First-principles data

SnTe3 (Cmcm) | r²SCAN+rVV10 | normalized first moment of the occupied Te 5p projected density of states about EF: -2.92 eV
LiMnUSe4 (Imma) | r²SCAN+rVV10 | normalized first moment of the occupied Se 4p projected density of states about EF: -2.72 eV